CsK2RhO2 in I4/mmm (+2% biaxial strain in the (001) plane) was studied in PET-OMat-S+D3(BJ) (machine-learned potential), where its energy relative to the unstrained cell equals 3.083 meV/atom and its mean in-plane stress, positive in tension equals 1.038 GPa.

Sr2ZnH6 in #164 was studied in mBEEF, where its volume equals 12.0 Å³/atom.

ZrFeNi6 in #123 was studied in MACE-MPA-0 (machine-learned potential), where its shear modulus (Hill average) equals 84.60 GPa, its Young's modulus (Hill average) equals 221.2 GPa, its elastic constant C11 equals 310.2 GPa, its elastic constant C12 equals 120.9 GPa, its elastic constant C13 equals 151.5 GPa and its elastic constant C33 equals 257.8 GPa.

TiGeO4 in #12 (C2/m order with 25% unlike pairs) was studied in DFT (r2SCAN), where its onset of strong absorption (10 per μm) equals 3.681 eV, its reflectance at 589 nm equals 15.70 %, its refractive index at 589 nm equals 2.312, its extinction coefficient at 589 nm equals 0.000, its refractive index at 193 nm equals 2.216 and its extinction coefficient at 193 nm equals 0.820.

Within DFT-LDA, CaZrP2O8 in #12 (remark: doubtful: it includes the strain energy of another functional's geometry) is found to have a formation energy of -3.12 eV/atom.

Within r²SCAN+D3(BJ), TaPtS4 in #10 (at 2 GPa) is found to have a density of states within about 0.2 eV of the Fermi level of 0.534 states/eV per atom.

Fe6InSb in P4/mmm (+2.4% biaxial strain in the (001) plane) was studied in DFT-LDA, where its magnetic moment equals 1.58 μB/atom.

Within HISS, IrTi4Al5 in #123 is found to have a volume of 15.5 Å³/atom.

Within DFT (PBEsol), TaSn in P63/mmc is found to have a lowest optical phonon at the zone centre (negative if imaginary) of -54.92 cm⁻¹.

Fe4CoNi15 in P4/mmm (-2% uniaxial strain along [110]) was studied in SevenNet-l3i5 (machine-learned potential), where its volume equals 10.9 Å³/atom.

Within hybrid DFT (HSE06), Sr4Al5Sn in #38 is found to have a density of states within about 0.2 eV of the Fermi level of 0.317 states/eV per atom.

LaCrO4 in #88 was studied in BEEF-vdW, where its density of states within about 0.4 eV of the Fermi level equals 0.374 states/eV per atom, its spin polarisation near the Fermi level equals 98.24 % and its largest spin moment on one atom equals 0.921 μB.